C12H24INaO6 [R-3] | r²SCAN+rVV10 | pressure coefficient of the band gap dE_g/dP 161 meV/GPa | calculated band-gap deformation potential dE_g/d ln V -2.56 eV | calculated dE_g^dir/d ln V -2.60 eV | bulk modulus under hydrostatic loading 15.9 GPa
BiPd5Mn [P4/mmm] | r²SCAN (remark: metallic, and in good metals electrons carry most of the heat) | bulk-to-shear modulus ratio 2.90 | longitudinal wave speed c_L 4.25 km/s | shear wave velocity 2.07 km/s | Debye velocity 2.32 km/s | Debye temperature 267 K | minimum lattice thermal conductivity κ_min 0.70 W m-1 K-1
Ni2BaGe2 [C2/m] | r²SCAN | cell volume per atom 21 Å^3/atom
Sr3Li4Si2N6 [C2/m] | r²SCAN shifted to the HSE06 gap | direct absorption onset at α = 1 μm⁻¹ 3.26 eV | calculated absorption onset relative to the band gap 0.04 eV | direct absorption onset at α = 10 μm⁻¹ 4.54 eV | direct absorption coefficient at 589 nm 0.00 per μm | theoretical maximum power conversion efficiency of a 0.5 μm thick solar cell from direct absorption 2.4 %
IrNdSi3 [I4mm] | r²SCAN | bulk elastic modulus 135 GPa
Mo3ZrNa2O12 [C2/c] | r²SCAN | bulk elastic modulus 55 GPa
Ni5Mg7La [Imm2] | r²SCAN | ρλ along the worst axis 36.3 ×10⁻¹⁶ Ω m²
ReKCsF6 [P-31c] | r²SCAN | onset of opposite-spin states below the top of the valence band 3.83 eV | absolute difference between majority- and minority-spin CBM energies 0.89 eV
MnCeRbSe3 [Cmcm] | r²SCAN+rVV10 | enthalpy of formation -1.6 eV atom⁻¹
Zn2Cr5P6O24 [P-1] | r²SCAN+U | pressure coefficient of the band gap dE_g/dP -19.8 meV/GPa | calculated band-gap deformation potential dE_g/d ln V 2.84 eV | calculated dE_g^dir/d ln V 2.84 eV | volume scaling exponent of the magnetic moment 0.12 | bulk modulus under hydrostatic loading 144 GPa
Bi2O2Se (bismuth oxyselenide) [C2/c] | HSE06 | calculated electronic band gap 1.6 eV
C11H12O5S [P-1] | r²SCAN+rVV10 | S-site V_zz -1.82 ×10²¹ V/m² | sulfur electric field gradient (EFG) asymmetry parameter 0.26 | absolute value of the nuclear quadrupole coupling constant of sulfur 3.06 MHz | S NQR frequency ν_NQR (highest line) 1.55 MHz
D022 Pt3V [I4/mmm] | r²SCAN | λ at the reflectance dip 630 nm | reflectance R(λ_dip) 61 %
SrNi2P4 [I4/mmm] | r²SCAN | single-crystal elastic constant C11 177 GPa | single-crystal elastic constant C12 93.3 GPa | single-crystal elastic constant C13 75.6 GPa | single-crystal elastic constant C33 165 GPa | single-crystal elastic constant C44 54.0 GPa | single-crystal elastic constant C66 48.4 GPa
VCrIrSi [F-43m] | r²SCAN | absorption cross section per unit volume of a small sphere in water from 400 to 700 nm 8.6 μm²/μm³ | absorption cross section per unit volume of a small sphere in water from 700 to 1350 nm 1.5 μm²/μm³
CrIn2LiCl6 [Fm-3m] | r²SCAN+U | convex hull distance ΔE_hull 38 meV per atom | ρ_calc 3.52 g/cm^3